Computed values

compound & case & method & remark & result \\
\hline
amorphous InGaZnO$_4$ & In atom (with a share of the trapped electrons; neighbours O at 2.21, 2.22, 2.22 and 2.25 Å; H at 1.97 Å; nearest metal In at 2.87 Å; 1.97 Å from the defect) at an O vacancy holding one H (charge -1; as H on metal; the missing O was bonded to 2 In and 1 Zn; nearest metals In at 2.0 Å, In at 2.1 Å, Zn at 2.4 Å, Ga at 2.8 Å and Ga at 2.9 Å) & r2SCAN ΔSCF & not checked against measurements; a learned potential made the glass; metals trap two of the electrons, and in HSE06 such forms are almost never as stable as charge +1; without the cell's charged background, about 0.2 eV higher per unit of positive charge & In 3d core-level binding energy shift relative to the In average in the defect-free film -0.24 eV \\
2-atom Ir nucleus on low-cristobalite SiO$_2$(101) carrying 4.9 Si-H surface species per nm² & lowest-energy configuration found, surface reaction allowed & r2SCAN+rVV10 & this method missed its lab check; it reacts with the surface, and a lower structure may well be missing & formation energy per atom relative to the bulk metal 2.90 eV; energy released per atom on forming the adsorbed cluster from free gas-phase atoms (positive if exothermic) 4.68 eV \\
initially bare Ru(0001), after adsorbing 5.3 O per nm² & reaction O(g) → O(surface), 0.76 nm² cell & rev-vdW-DF2//r2SCAN+rVV10 & r2SCAN+rVV10 missed its lab check & average reaction energy from zero to this coverage -6.05 eV \\